When MoNbSi₆W in No. 42 is calculated with PET-OMAD-S (machine-learned potential), the E_f is -0.53 eV atom⁻¹.
When ordered Ba₀.₅Sr₀.₅Hf₀.₅Ti₀.₅O₃ in No. 47 is calculated with GGA-PBE, the E_f is -3.25 eV atom⁻¹.